Calculated properties

Task: estimate the DFT-LDA result for CuNiMg2 (space group Fm-3m, no. 225).
Answer: volume 13.7 A^3/atom